Computed values

DFT (LDA) gives a (111)-oriented slab of Ag₃Zn (roughly 9 Å in thickness, outermost Ag sites occupied by Sn) a calculated band gap of 0.00 eV. r²SCAN+D3(BJ) predicts that a sheet of 2H-SnS2 (space group P-3m1) (2 layers) has a calculated band gap of 1.85 eV. Experiment gives SnS2 (P-3m1) a band gap of 2.27 eV (monolayer). HSE06@PBE gives an ultrathin sheet of monoclinic Ge₃Si₃P₄As₂ (space group Cm) (2L) a calculated band gap of 1.60 eV. rSCAN predicts that the A7 antimony (0001) surface (14.7 Å thin film) has a calculated band gap of 0.00 eV. Experimentally, bulk Sb (amorphous) has a band gap of 0.1 eV. GW (G0W0@PBE) predicts that CO2 (space group P6222) has a calculated band gap of 9.08 eV. DFT-PBEsol predicts that orthorhombic Al₃InSb₂As₂ (space group Cmm2) has a calculated band gap of 0.38 eV. RPBE+D3 predicts that monoclinic ordered In₀.₅Ga₀.₅Se (space group C2/m) has a calculated band gap of 0.74 eV. RPBE gives monoclinic PbZnS₂ (space group Cm) a calculated band gap of 1.19 eV. vdW-DF-cx predicts that the cubic PtSiS (001) surface (space group P2₁3) (11.7 Å thin film) has a calculated band gap of 0.57 eV. DFT-HSE06 predicts that rhombohedral ordered Ga₀.₅Al₀.₅Sb (space group R3m) has a calculated band gap of 1.23 eV. DFT-r2SCAN predicts that trigonal Li₂HfN₂ (space group P-3m1) has a calculated band gap of 2.29 eV. DFT-PBEsol predicts that the triclinic Na₂LiNi₃O₆ (001) surface (space group P-1) (6.2 Å thin film) (remark: doubtful: the gap is so narrow that the bands may be crossed or inverted) has a calculated band gap of 0.09 eV.